a-In-Zn-O (cation ratio In:Zn = 1:1), O atom (bonded to 2 In and 3 Zn; to 2 In and 2 Zn without the defect; 3.62 Å from the defect) at an O vacancy with one H 4.1 Å away (charge -1; as H on metal; the missing O was bonded to 2 In and 2 Zn; the metals nearest to the vacant site are Zn at 1.6 Å, In at 1.8 Å, In at 2.5 Å, In at 3.1 Å and Zn at 3.3 Å) | HSE06 on r²SCAN geometries (remark: such values missed their lab check; a learned potential made the glass; metals trap two of the electrons, and in HSE06 such forms are almost never as stable as charge +1) | quadrupole coupling C_Q of ¹⁷O: 0.81 MHz